Simulation summary

Task: estimate the DFT (r2SCAN) result for the CsCl-type RuAl Σ3 (111)[1-10] symmetric tilt boundary with Mg replacing Al (GB solute coverage = 1.62 atoms nm⁻²).
Answer: shortest Mg-Ru distance 2.70 Å, shortest Mg-Al distance 3.10 Å, Bader charge of the Mg solute 1.59 e and expansion normal to the boundary, relative to the clean one 0.02 Å